DFT results

| compound | space group | case | method | remark | result |
|---|---|---|---|---|---|
| NaOSbSr2 | P4/mmm | - | DFT (PBEsol) | - | lowest zone-centre optic mode frequency (negative when imaginary) 78.61 cm^-1 |
| TiSnGe2O8 | Imm2 | - | PET-MAD-S 1.6 (machine-learned potential) | - | lowest zone-centre optic mode frequency (negative when imaginary) 110.7 cm^-1; direction-averaged lattice contribution to the thermal conductivity at 300 K 12.69 W m⁻¹ K⁻¹; average κ_L at 300 K (isotopically pure) 12.95 W m⁻¹ K⁻¹ |
| CaO6Pb2Pt | Cmmm | +3% uniaxial strain along [100] | MACE-MPA-0 (machine-learned potential) | - | lowest zone-centre optic mode frequency (negative when imaginary) 59.66 cm^-1 |
| AgSnZr2 | I4/mmm | - | DFT (PBEsol) | - | lowest zone-centre optic mode frequency (negative when imaginary) 106.7 cm^-1; phonon-limited basal-plane resistivity at 300 K 23.37 uOhm cm; phonon contribution to the c-axis resistivity at 300 K 77.76 uOhm cm; EPC constant λ 0.440; electron mean free path (EMFP) at 300 K 4.176 nm |
| Pd2ScSi2 | I4/mmm | - | r2SCAN meta-GGA | - | lowest zone-centre optic mode frequency (negative when imaginary) 84.74 cm^-1 |
| F6KLaPb | P3 | - | SevenNet-0 (machine-learned potential) | - | lowest zone-centre optic mode frequency (negative when imaginary) 28.00 cm^-1 |
| Ge5S5SnTe | P3m1 | - | MACE-MPA-0 (machine-learned potential) | doubtful: it relaxed to a cell whose proportions differ from the given one's by over 8% | lowest zone-centre optic mode frequency (negative when imaginary) 25.20 cm^-1 |
| Fe7NiN2 | I4/mmm | - | PET-OMat-S (machine-learned potential) | - | lowest zone-centre optic mode frequency (negative when imaginary) 91.60 cm^-1 |
| Li3ClI2 | Imm2 | -0.75% biaxial strain in the (001) plane | DFT (PBEsol) | - | lowest zone-centre optic mode frequency (negative when imaginary) 40.44 cm^-1; average high-frequency dielectric constant 3.143; polarization-averaged long-wavelength refractive index 1.773 |
| TiV4W | F-43m | -2% biaxial strain in the (001) plane | r2SCAN meta-GGA | - | lowest zone-centre optic mode frequency (negative when imaginary) 116.1 cm^-1 |
| Fe2Sb2Sr | P-3m1 | on the lattice of SrMn2Sb2 | PET-OMat-S (machine-learned potential) | doubtful: it relaxed to a cell whose proportions differ from the given one's by over 8% | lowest zone-centre optic mode frequency (negative when imaginary) 38.31 cm^-1 |
| AgCl4In | I-4 | - | DFT (PBEsol) | - | lowest zone-centre optic mode frequency (negative when imaginary) 29.33 cm^-1; average high-frequency dielectric constant 3.092; polarization-averaged long-wavelength refractive index 1.758; birefringence (n_e − n_o) 0.064 |
| TlCdRhF6 | P312 | - | DFT (PBEsol) | - | lowest zone-centre optic mode frequency (negative when imaginary) 49.03 cm^-1; average high-frequency dielectric constant 2.936; polarization-averaged long-wavelength refractive index 1.713 |
| Al4As2PSb | P-42m | +1.2% uniaxial strain along [110] | r2SCAN meta-GGA | - | lowest zone-centre optic mode frequency (negative when imaginary) 93.64 cm^-1; direction-averaged lattice contribution to the thermal conductivity at 300 K 44.20 W m⁻¹ K⁻¹; κ_ph(300 K) perpendicular to the c axis 43.51 W m⁻¹ K⁻¹; lattice thermal conductivity κ_L along c at 300 K 45.58 W m⁻¹ K⁻¹; average κ_L at 300 K (isotopically pure) 45.28 W m⁻¹ K⁻¹ |
| CaSnS3 | R-3c | - | HSE06 hybrid DFT | - | lowest zone-centre optic mode frequency (negative when imaginary) -136.9 cm^-1 |
| AlCuPt2 | P4/mmm | - | EAM (force field) | doubtful: it relaxed to a cell whose proportions differ from the given one's by over 8% | lowest zone-centre optic mode frequency (negative when imaginary) 103.2 cm^-1 |
| CHf2Si | P6_3/mmc | on the lattice of Hf2SiN | BEEF-vdW | - | lowest zone-centre optic mode frequency (negative when imaginary) 68.37 cm^-1 |
| In2AlAs2Bi | Imm2 | - | PET-OMat-S (machine-learned potential) | metallic, and in good metals electrons carry most of the heat; the lattice part leaves out scattering by electrons, so may be too high | lowest zone-centre optic mode frequency (negative when imaginary) 36.60 cm^-1; direction-averaged lattice contribution to the thermal conductivity at 300 K 5.619 W m⁻¹ K⁻¹; average κ_L at 300 K (isotopically pure) 5.622 W m⁻¹ K⁻¹ |
| Sb3Se2 | R-3m | -1.2% biaxial strain in the (0001) plane | GAM | - | lowest zone-centre optic mode frequency (negative when imaginary) 10.30 cm^-1 |
| BaInSnZn2 | I-4m2 | - | HSE06 hybrid DFT | - | lowest zone-centre optic mode frequency (negative when imaginary) 74.80 cm^-1 |
| SeZn | R3m | - | DFT (PBEsol) | - | lowest zone-centre optic mode frequency (negative when imaginary) 32.25 cm^-1 |
| B3 BeTe | - | +0.75% shear strain between [110] and [001] | DFT (PBEsol) | - | lowest zone-centre optic mode frequency (negative when imaginary) 470.0 cm^-1 |
| Au3Li | P4/mmm | on the lattice of Au3Zn | r2SCAN meta-GGA | - | lowest zone-centre optic mode frequency (negative when imaginary) 55.63 cm^-1 |
| HgS2Se2Zn3 | Pm | +1% uniaxial strain along [100] | HSE06 hybrid DFT | - | lowest zone-centre optic mode frequency (negative when imaginary) 35.19 cm^-1 |
| AlGaRu | Cmcm | - | DFT (PBEsol) | - | lowest zone-centre optic mode frequency (negative when imaginary) 129.6 cm^-1 |
| HfZrNiSi3 | Amm2 | - | HSE06 hybrid DFT | - | lowest zone-centre optic mode frequency (negative when imaginary) 106.1 cm^-1 |
| Al2InZr | P4/mmm | - | PET-OMAD-S (machine-learned potential) | - | lowest zone-centre optic mode frequency (negative when imaginary) 126.3 cm^-1 |
| Cl6IrLiTl2 | I4/m | - | r2SCAN meta-GGA | - | lowest zone-centre optic mode frequency (negative when imaginary) -48.43 cm^-1; average high-frequency dielectric constant 4.160; polarization-averaged long-wavelength refractive index 2.040 |
| MoNb6W3 | Amm2 | - | PET-MAD-S 1.6 (machine-learned potential) | - | lowest zone-centre optic mode frequency (negative when imaginary) 80.86 cm^-1 |
| cubic double perovskite AlNbO6Sr2 | - | - | r2SCAN meta-GGA | doubtful: two programs disagree under PBEsol | lowest zone-centre optic mode frequency (negative when imaginary) 59.85 cm^-1 |
| GaIn4Sb5 | R3m | - | PET-OMat-S (machine-learned potential) | - | lowest zone-centre optic mode frequency (negative when imaginary) 22.55 cm^-1 |
| CN3VW3 | P-6m2 | - | DFT (PBEsol) | - | lowest zone-centre optic mode frequency (negative when imaginary) 154.8 cm^-1; phonon-limited basal-plane resistivity at 300 K 15.99 uOhm cm; phonon contribution to the c-axis resistivity at 300 K 12.01 uOhm cm; EPC constant λ 0.400; electron mean free path (EMFP) at 300 K 7.845 nm |